Simulation summary

With ωB97M-V/SMD//B3LYP-D4, we obtain for third transition state, F⁻(aq) cleavage of Si-Ge in Si(OH)3-Ge(SiH3)3 (cluster model of SiGe) (3 further explicit waters, etchant at 1 mol/L, associative path; at this point: H transfer) an intrinsic atomic orbital charge on the central Si of 1.95 e and an intrinsic atomic orbital charge on the leaving Ge of -0.40 e.

Calculations on the fourth transition state in the aqueous cleavage of the Si-Si bond of SiH2-SiH2 in the ring SiH2(SiH2)5 (a cluster model of amorphous silicon) by F⁻ (3 further explicit waters, etchant at 1 mol/L, associative path; at this point: H transfer) with ωB97M-V/SMD//B3LYP-D4 yield an intrinsic atomic orbital charge on the central Si of 0.93 e and an intrinsic atomic orbital charge on the leaving Si of -0.08 e.

Calculations on the second intermediate in the aqueous cleavage of the Si-Si bond of Si(OH)F-Si on an edge of a ten-atom cage cut from silicon and capped with H, as on a (100) face (a cluster model of silicon) by water (helped by NH3) (3 further explicit waters, etchant at 1 mol/L, associative path; at this point: with the bond broken and a new group on the center) with ωB97M-V/SMD//B3LYP-D4 yield an intrinsic atomic orbital charge on the central Si of 1.59 e and an intrinsic atomic orbital charge on the leaving Si of -0.41 e.

Calculations on the third transition state in the aqueous cleavage of the Si-H bond of SiH(GeH3)(OH)-H (a cluster model of SiGe) by OH⁻ (3 further explicit waters, etchant at 1 mol/L, associative path; at this point: H transfer) with ωB97M-V/SMD//B3LYP-D4 yield an intrinsic atomic orbital charge on the central Si of 1.27 e and an intrinsic atomic orbital charge on the leaving H of -0.43 e.

With ωB97M-V/SMD//B3LYP-D4, we obtain for the second transition state in the aqueous cleavage of the Si-Si bond of Si(OH)2-Si on an edge of a ten-atom cage cut from silicon and capped with H, as on a (100) face (a cluster model of silicon) by acid hydrolysis with H3O⁺ (3 further explicit waters, etchant at 1 mol/L, direct path with no adduct; at this point: 2 H transfers) an intrinsic atomic orbital charge on the central Si of 1.57 e and an intrinsic atomic orbital charge on the leaving Si of -0.29 e.

Calculations on TS3 of aqueous Si-Ge bond cleavage in SiH(OH)2-GeH3 (a SiGe cluster model) by HF with H3O⁺ (3 further explicit waters, etchant at 1 mol/L, its parts already together, associative path; at this point: 2 H transfers) with ωB97M-V/SMD//B3LYP-D4 yield an intrinsic atomic orbital charge on the central Si of 1.75 e and an intrinsic atomic orbital charge on the leaving Ge of -0.17 e.

With ωB97M-V/SMD//B3LYP-D4, we obtain for the 2nd intermediate in Si-Ge cleavage with HF2⁻(aq) as the etching species and the SiH2(GeH3)-GeH3 cluster standing in for SiGe (2 further explicit waters, etchant at 1 mol/L, associative path; at this point: with the bond broken and a new group on the center) an intrinsic atomic orbital charge on the central Si of 0.93 e, an intrinsic atomic orbital charge on the leaving Ge of -0.41 e and a Si-F Wiberg bond order (new bond) of 0.57.

Calculations on the second intermediate species formed as HF splits the silicon–germanium bond of SiF3-Ge(SiH3)3 (a cluster mimicking SiGe) in aqueous solution (3 further explicit waters, etchant at 1 mol/L, associative path; at this point: with the bond broken and a new group on the center) with ωB97M-V/SMD//B3LYP-D4 yield an intrinsic atomic orbital charge on the central Si of 2.17 e and an intrinsic atomic orbital charge on the leaving Ge of -0.59 e.